HSE (33% exact exchange) defect energies in mass action run on CuI–CuBr alloy (40% CuBr) doped with Li to 10^18.5 cm⁻³ and grown at 200 °C at anion share 0.8 finished: log10 of the hole concentration in cm⁻³ = 19.37
VASP (PBE, initial state) run on Si–Si dimer with HO on the left atom and Cl on the right finished: Si 2p core-level shift of the right atom = 0.58 eV
r2SCAN+rVV10 run on orthorhombic ordered CsSe0.5S0.5 (Pmc21) finished: E_hull (compound itself excluded from the hull) = 9 meV atom⁻¹
r2SCAN with spin-orbit coupling, ΔSCF scaled to measurement run on Cs2LiScBr6 (Fm-3m) finished: E_abs(Bi³⁺, A band) = 3.28 eV
DFT-r2SCAN run on monoclinic Li4V2O5 (C2/m) finished: formation enthalpy = -2.37 eV atom⁻¹
RPBE run on tetragonal Yb2Cu2In(201) surface (P4/mbm) finished: E_ads(C) from RPBE = 3.10 eV
DFT-r2SCAN run on ZrO2: monoclinic ZrO2 with 1 C and 2 Si added, and 2 Zr removed, structure 25587a finished: energy relative to the initial configuration = -1.48 eV
DFT-r2SCAN run on tetragonal ordered Hf0.5Zr0.5O2 (P-4m2) finished: formation enthalpy = -3.76 eV atom⁻¹
Our DFT code (PBEsol) run on MoS2: monolayer MoS2 with 3 O and 1 Si added, structure 87abb1 finished: energy relative to the initial configuration = -0.33 eV
VASP (PBE) run on ⅓ H + ⅓ NC + ⅓ OH on the C face of 3C-SiC(111) finished: grafting energy = 0.846 eV per site, depth of the valence band maximum below the vacuum level = 7.86 eV, electron affinity (E_vac − EC) = 6.52 eV
Our DFT code (LDA) run on P in Si(001) under Br at Δμ = −0.38 eV finished: γ_surf = 0.618 J m-2, clearing potential Δμ_clear = -1.11 eV, mean surface stress τ = 0.284 N/m, chemical-potential margin to the nearest phase boundary = 0.73 eV
r2SCAN (on a learned potential's structures, which DFT didn't relax again where its forces were small, with any size correction from that potential's own relaxations) run on pyrochlore yttrium dititanate, ion: Cu, by: interstitial, directions: 1 finished: Em(Cu_i) = 1.19 eV
DFT-PBEsol run on C-terminated 3C-SiC(111) surface fully covered with H, N and SiH3 in a 1:1:1 ratio (ε = −0.5%) finished: grafting energy = -0.432 eV per site
BEEF-vdW run on orthorhombic BaGd3Pt4 (Pmmn) finished: volume per atom = 25.4 A^3/atom
DFT-r2SCAN run on tetragonal Pa2NiGa4Te2 (I4/mmm) finished: net magnetic moment μ = 0.00 μ_B/atom
r2SCAN+rVV10, against HSE06's band edges run on triclinic Pb2BI7 (P1), interstitial hydrogen atom (H(i)) finished: defect donor level below the conduction band edge = 1.54 eV, acceptor level of interstitial hydrogen above the valence-band maximum = 1.72 eV, ionization energy of the deepest defect level, measured from the nearer band edge = 1.54 eV